Computed values

rhombohedral Bi2Se3 (R-3m), Y substituting for Bi, 1 in 14 by mBEEF (remark: doubtful: it includes the strain energy of another functional's geometry) -> substitutional energy -4.48 eV
CaZrV2O8 (I-4m2) by HSE06 -> heat of formation -2.92 eV/atom
MoNb₂Hf (P4/mmm, #123), (110) surface plane, slab thickness = 4.6 Å by TM -> DOS within ~0.2 eV of E_F 1.330 states/eV per atom
ordered Cd₀.₆Zn₀.₄Se₀.₆S₀.₄ (Cm, #8) by Stillinger-Weber (force field) -> Debye temperature (elastic) 293.6 K
Ca2SnSe4 (Pbam), (010) surface, 5.8 Å film by PBEsol -> calculated E_g (direct) 1.117 eV
FeCo6Ga3 (P21/m), (010) surface, 6.0 Å film by vdW-DF-cx (remark: doubtful: it includes the strain energy of another functional's geometry) -> surface energy σ 2.26 J/m2
ZnAuHf₄C₂ (P6̄m2, #187), (112̄0) surface plane, slab thickness = 4.9 Å by HSE06 -> electron work function 3.43 eV
PtRhSi (F4̄3m, #216), Au incorporated on the Pt sublattice (Au_Pt), substitution level 1/8 by SG4 -> substitutional energy 0.96 eV